Within r2SCAN+U shifted to the HSE06 gap, LiZnVF6 (P321) is found to have a direct absorption edge (α = 1 μm⁻¹) of 3.74 eV, a calculated optical absorption onset relative to Eg of 0.05 eV, a direct absorption edge (α = 10 μm⁻¹) of 7.20 eV, a linear absorption coefficient (direct transitions, 589 nm) of 0.00 per μm and a η_max of an ideal 0.5 μm thick solar cell (direct transitions only) of 0.3 %. Within r2SCAN meta-GGA, ScPd5Si (P4/mmm) (remark: metallic, and in good metals electrons carry most of the heat) is found to have a Wiedemann–Franz estimate of κe at T = 300 K of 110 W/m-K, a Pugh's ductility index (B/G) of 2.44, a longitudinal sound velocity vL of 5.32 km/s, a sound velocity vT (shear mode) of 2.74 km/s, an average elastic wave velocity vm of 3.06 km/s, a Debye temperature of 366 K and a theoretical minimum κL of 0.97 W/m-K.